First-principles data

Compound  Symmetry  Case  Method  Remark  Result
EtI adsorbed on bare Cu(111)  -  molecularly adsorbed at 1.14 per nm²  vdW-DF2  -  shortest I(adsorbate)-Cu(surface) bond length 3.10 Å
Al(acac)(CH3) adsorbed on Al-terminated θ-CuAl2(001) precovered with 10.9 O per nm²  -  1.46 nm² cell, acac: acetylacetonate  r²SCAN+rVV10//rev-vdW-DF2  the same calculation in rev-vdW-DF2 missed its lab check on clean surfaces; the surface itself rearranges; the layer rearranges into a lower form than its reference; the layer has a lower arrangement that the search missed; may include a further rebuilding of the surface; it binds differently on the clean surface  coverage-induced change in adsorption energy from the clean surface (positive if weaker) -0.09 eV
amorphous Al2O3 surface with an OH density of 7.2 nm⁻²  -  reaction OH* + phenol → OPh* + H2O, A = 1.11 nm², P = 10 Pa  transition-state theory on HSE06-D3(BJ)//r²SCAN+rVV10  r2SCAN+rVV10 missed its lab check on sticking probabilities; one patch of a glass that a learned potential made; the slab has a lower form  log10 of the reverse rate constant in s⁻¹ at 250 °C 11.1; log10 of the fraction of impinging molecules that react at 250 °C -1.2
gaseous GeBr3  -  name: tribromogermyl radical  binary-encounter-Bethe (BEB) theory on Hartree-Fock orbitals with an ωB97M-V threshold  not checked against measurements  total electron-impact ionization cross section at 10 eV 0.100 Å²; total electron-impact ionization cross section at 12 eV 0.467 Å²; total electron-impact ionization cross section at 15 eV 2.81 Å²; total electron-impact ionization cross section at 20 eV 6.72 Å²; total electron-impact ionization cross section at 30 eV 11.3 Å²; total electron-impact ionization cross section at 50 eV 14.3 Å²
first transition state for Ti-O bond cleavage by HF with H3O⁺ in the TiO2 cluster model Ti(OH)3-OTi(OH)3 in water  -  3 further explicit waters, etchant at 1 mol/L, its parts already together, a path on which the metal first binds the new group; at this point: Ti-F forms and H transfer  ωB97M-V/SMD//B3LYP-D4  -  Ti-O WBO (bond to leaving group) 0.83; IAO-derived charge of the titanium center 1.53 e; partial charge on the leaving oxygen from intrinsic atomic orbital analysis -0.68 e; Wiberg index of the developing Ti···F bond 0.07
adsorbed CH3 on unpassivated Si(100) with a p(2×2) buckled-dimer reconstruction  -  molecularly adsorbed at 0.85 per nm²  r²SCAN+rVV10  -  deformation energy of the surface 0.50 eV; adsorbate contribution to the deformation energy 0.35 eV; interaction energy of the deformed adsorbate and surface -3.96 eV; nonlocal correlation contribution to the adsorption energy (dispersion) -0.10 eV; ΔZPE_ads 0.17 eV; highest harmonic ν̃ of the adsorbate 3112 cm-1
gas-phase reaction cyclo[CH(SiI3)CHCHCHCH] → cyclo[C(SiI2)CHCHCHCH] + HI  -  -  CCSD(T)//PBE0-D3(BJ)  not checked against measurements  ΔH_rxn at 298 K 262.0 kJ mol⁻¹
the aqueous cleavage of the Ta-O bond of TaO(OH)2-OTaO(OH)2 (a cluster model of Ta2O5) by HF2⁻ with NH4⁺  -  3 further explicit waters, etchant at 1 mol/L, its parts already together, a path on which the metal first binds the new group  r²SCAN-D4/SMD//B3LYP-D4  this method missed its lab check; includes the metal's uptake of water; the metal may hold too few waters; forms with a further bridge, which can be much lower, were left out  relative Gibbs energy of IM3 (bond unbroken, new non-aqua ligand on the metal center, separated reactants = 0, 25 °C) -119.6 kJ mol⁻¹; ΔG_PC relative to isolated reactants (T = 25 °C) -87.5 kJ mol⁻¹
reaction of [GeCl3(OH)] with H2O in water to give [GeCl3(OH)2]⁻ and H⁺  -  -  DLPNO-CCSD(T)/CBS//B3LYP-D4 plus ωB97M-V/SMD solvation with no outer waters and a literature proton hydration energy  the same calculation in ωB97M-V/SMD missed its lab check; the method's mean absolute error on like measurements is 4.4 log units  pK_a at 25 °C 2.1
baddeleyite-type TiO2 with 4 Hf for Ti in 8 formula units  -  one special quasirandom structure, stress-free, space group P1  r²SCAN+rVV10  not checked against measurements; functionals give different forms of the baddeleyite-type cell; the baddeleyite-type cell's phonons weren't tested  average Hf bond length 2.110 Å; effective coordination number of Hf 6.5; average Ti bond length 1.935 Å; effective coordination number of Ti 5.2
gaseous Cu(OEt)  -  name: ethoxocopper  binary-encounter-Bethe (BEB) theory on Hartree-Fock orbitals with an ωB97M-V threshold  not checked against measurements; Hartree-Fock's electronic state may differ from DFT's  peak electron-impact TICS 10.2 Å²; electron kinetic energy at the ionisation cross-section peak (E_peak) 97 eV
one Ta atom on free-standing monolayer 1T-TiS2 with two S vacancies, one in each face and as close as they can be  -  where it lands  r²SCAN+rVV10  this method missed its lab check  perpendicular distance from the mid-plane of the sheet 1.95 Å
seventh intermediate in the aqueous cleavage of the Si-N bond of Si(NH2)3-NHSi(CH3)3 (a cluster model of SiCN) by H3PO4  -  3 further explicit waters, etchant at 1 mol/L, associative path; at this point: adduct  B3LYP-D4/C-PCM  -  Si–N distance to the leaving group 1.955 Å
amorphous SiOₓ (x = 1.5) containing one interstitial La atom  -  q = +1, mean over supercells  DFT (r2SCAN)  not checked against measurements; the glass is a bond-switching model; may be too low, as a lower state was found  energy barrier to migrate 10 Å from the most stable site 1.96 eV
Al-terminated (100) surface of CsCl-type RuAl with one C adatom per supercell  -  surface unit cell of area 142 Å²  PBEsol + Boltzmann transport  the same calculation in r2SCAN missed its lab check on pure metals; a wider cell would probably scatter more  surface diffuseness 1 − p (0 = fully specular) 0.227; surface-scattering contribution to the resistivity–thickness product per surface, thick-film limit 1.92 μΩ cm nm; diffuse scattering cross-section per defect, σ_diff 30.5 Å²; resistivity-thickness product increment from surface defects, per unit areal density (1 nm⁻²), referenced to the clean surface 2.58 μΩ cm nm
clean Si(001)-2×1 terminated by a monolayer of Ge  -  neutral In atom on Si's site, lateral cell area of 2.36 nm²  HSE06-D3(BJ)//r²SCAN+rVV10  r2SCAN+rVV10 missed its lab check; may include the trapping of the dopant's carrier  ΔE(9→2), negative when favorable -0.91 eV; E_seg(9→3), site below a dimer row, negative = favourable -0.79 eV
α-quartz silica  -  defect pair of interstitial F and a Ge dopant on a Si site (F_i–Ge_Si), charge 0, spin 1/2, about C1 symmetry, nucleus: O with 2 Si at 1.60 to 1.63 Å, 2.45 Å from the atom with the most spin  hybrid DFT (HSE06)  HSE06, which gave the structure, may spread the hole too far  ¹⁷O HFC principal value A_ii (lowest in magnitude) 8.02 MHz; ¹⁷O A-tensor eigenvalue of intermediate magnitude 8.06 MHz; largest-magnitude principal value of the ¹⁷O hyperfine tensor -16.0 MHz; core-polarization contribution to the ¹⁷O isotropic hyperfine coupling constant 6.41 MHz
Ru(0001) (clean surface)  -  C atom (in C9H9O3Ru; bonded to O and Ru; one of 3 alike) of the adsorbed product of the step Ru(dmbd)(CO)3 → C9H9O3Ru* + H* (Ru(dmbd)(CO)3 dissociates at a C-H bond of one of the diene's methyls; dmbd = 2,3-dimethylbutadiene), adsorbate coverage of 0.99 per nm²  PBEsol ΔSCF on r²SCAN+rVV10 geometries  not checked against measurements; the product may have lower forms; a charge-transfer final state, so the main line may lie higher  C 1s core-level shift (CLS), vacuum-referenced by adding the adsorbate-free surface's work function, from the C with bonded neighbors O and Ru in gaseous Ru(dmbd)(CO)3 -1.13 eV
gaseous RuCl(CO)  -  name: carbonylchlororuthenium  ωB97M-V//ωB97X-D3(BJ)  -  weight of Ru-centered 4d orbitals in the relaxed anion's excess-electron orbital 100 %; r_rms of the extra electron's orbital in the relaxed anion 1.1 Å
defect of charge +2 consisting of holes self-trapped as a peroxide in an amorphous oxide of indium, gallium and zinc in the atomic ratio 1:2:1  -  location: within a few Å of O (VBM site), original bonds: Ga 1.88 Å, Zn 1.95 Å, Zn 2.00 Å, Zn 2.08 Å  HISS  a learned potential made the glass; not checked against measurements, and a related check on crystals missed; a single hole may be bound too weakly; one site in one model; includes a lasting rearrangement of the glass; a lower form of another sort isn't counted  effective electron–electron correlation energy U -1.97 eV
dinickel silicide (Ni2Si)  Pnma  missing Si atom (V_Si)  r²SCAN + transition-state theory with r²SCAN vibrations  this method missed its lab check on diffusion in compounds  log₁₀ of the defect's own diffusivity parallel to b (cm²/s, not multiplied by defect concentration) at 300 °C -19.3
an O vacancy with added NH near the interface of amorphous SiO2 on amorphous InGaZnO4  -  1.3 Å into the amorphous InGaZnO4 from interface 1  DFT (r2SCAN)  one site in one model; not checked against measurements  free-radical NH binding energy (positive for binding), total charge 0 unchanged 4.94 eV
CCO/Ir(211) adsorption system  -  -  rev-vdW-DF2  -  adsorbate net charge from Bader charge analysis -0.54 e; adsorbate-induced work function change, one adsorbate per 1.09 nm² 0.38 eV; highest unscaled harmonic adsorbate frequency ω_max 1658 cm-1
gas-phase dissociative electron attachment e⁻ + HfCp(OH)3 → HfCp(OH)2⁻ + OH  -  -  B2GP-PLYP-D3(BJ)//ωB97X-D3(BJ)  not checked against measurements  E_th (thermochemical, 0 K) 5.21 eV
amorphous oxide with a metal composition of In:Ga:Zn = 1:1:2  -  O atom (bonded to 2 In, 1 Ga and 1 Zn; 3.99 Å from the defect) at an O vacancy (charge +2; the missing O was bonded to 1 In, 1 Ga and 2 Zn; nearest metals Zn at 2.4 Å, In at 2.4 Å, Zn at 2.6 Å, Ga at 2.8 Å and Ga at 3.6 Å)  DFT (r2SCAN)  not checked against measurements; a learned potential made the glass; includes a lasting rearrangement of the glass; without the cell's charged background, about 0.2 eV higher per unit of positive charge; with the core hole its sign may differ  ΔE_B(O 1s, initial state) with respect to the pristine-film O average 0.17 eV; initial-state O 1s core-level shift (CLS) from the same atom's binding energy in the pristine structure -0.02 eV
4H-silicon carbide  -  defect pair of interstitial O and a F dopant on a C site (O_i–F_C), 4H polytype, charge 0, spin 1/2, on the quasi-cubic site of C, about Cs symmetry, nucleus: Si with 1 F at 1.77 Å and 3 C at 1.84 to 1.85 Å, with the most spin, mean of 2 alike  r²SCAN on HSE06 geometries  probably depends on the cell's size  N↑ − N↓ in the atom's Voronoi cell 0.149 electrons
Ti-substituted Pca2₁ HfO2, 6.25% of cation sites  -  Hf30Ti2O64 SQS (one configuration), (001) film, in-plane strain -3% biaxial, single domain, long axis labelled 1, polarization axis labelled 3 with its sense taken from the fluorite parent  r²SCAN+rVV10  not checked against measurements  e33 piezoelectric coefficient -0.37 C/m2; e31 piezoelectric coefficient -0.80 C/m2; e32 piezoelectric coefficient -1.73 C/m2; e15 piezoelectric coefficient -0.01 C/m2; e24 piezoelectric coefficient 0.90 C/m2
gaseous CuF(NH2)⁻  -  anion of: amidofluorocopper  ωB97M-V//ωB97X-D3(BJ)  -  ground-state 2S + 1 value 1
wurtzite AlN with 16.7% Mg and 16.7% Zr on the cation sublattice  -  (0001) thin film under 0% biaxial strain, one quasirandom Al32Mg8Zr8N48 supercell, monodomain state  r²SCAN+rVV10  this method missed its lab check  out-of-plane d33,f of a substrate-clamped film 10.17 pm/V
CH3CHCH2* decomposition to CH3CHCH* + H* on the Si termination of C49-TiSi2(021) in the a < c < b cell setting  -  -  RPBE//rev-vdW-DF2  not checked against measurements  reaction energy for separately adsorbed reactants and products -0.12 eV
amorphous In-Ga-Zn oxide (In:Ga:Zn = 2:1:2)  -  In atom (neighbours O at 2.13, 2.17, 2.18, 2.18, 2.28 and 2.47 Å; nearest metal In at 3.09 Å; 4.49 Å from the defect) at an O vacancy (charge +1; the missing O was bonded to 2 In, 1 Ga and 1 Zn; nearest metals Ga at 1.8 Å, Zn at 1.9 Å, In at 2.7 Å, In at 2.7 Å and Zn at 3.3 Å)  DFT (r2SCAN)  not checked against measurements; a learned potential made the glass; this method's Ga and In couplings were 30 to 70% too small in two measured radicals; the isotropic part lacks core polarization; this form is never the stable one in HSE06  ¹¹⁵In isotropic hyperfine coupling constant 72.2 MHz; ¹¹⁵In hyperfine coupling tensor principal component (smallest in magnitude) 70.6 MHz; ¹¹⁵In hyperfine interaction along the principal axis of second-strongest coupling 70.8 MHz; largest-magnitude eigenvalue of the In-115 hyperfine matrix 75.1 MHz
rhodium silicide (RhSi)  P213  antisite Rh on the Si sublattice (Rh_Si)  r²SCAN + dilute-defect thermodynamics  not checked against measurements  effective formation energy at 300 °C in the stoichiometric crystal 2.06 eV; Arrhenius formation energy at 300 °C in Rh-rich material (0.2 at.% excess Rh) -0.11 eV; Arrhenius formation energy at 300 °C in Si-rich material (0.2 at.% excess Si) 4.33 eV